Compound, System, Theory, Remark, "O 1s binding energy (referenced to the vacuum level of the adsorbate-free surface, calibrated to one measured line) [eV]", ΔE_B(O 1s) relative to the substrate line [eV]
amorphous HfO₂ surface at a coverage of 6.7 OH per nm², "surface O atom (bonded to Hf, and to Ge of the adsorbate; accepting an H bond from O; level with the adsorbate-free surface's top heavy atom) beside reacted GeCl4 (split into Cl3Ge (on O) and Cl (on Hf)), coverage 0.84 per nm²", PBEsol ΔSCF on r2SCAN+rVV10 geometries, "its lab check passed, but had no case like this; one small patch, and a learned potential made the glass; other products may be lower", 535.89, 1.38